[r2SCAN molecular dynamics] rearranged form of bare monoclinic HfO2(001), then modified (O replaced by S: 2.8 per nm²), recoil ejection of Hf from the surface, kick along the outward normal to the Hf atom, which has 4 Hf-O and 2 Hf-S bonds to the surface and lies 1.16 Å below the highest atom, 1.06 nm² cell at 0 K, one trajectory after a recoil of 16.98 eV: HfOS desorption angle, measured from the normal as it comes clear = 33 degrees, lateral kinetic energy of HfOS as it clears the surface = 0.38 eV, KE_rot + KE_vib of HfOS as it clears the surface = 0.71 eV, slab kinetic energy as HfOS clears the surface = 2.73 eV, Δr_max of the slab atoms as the ejected HfOS comes clear = 1.10 Å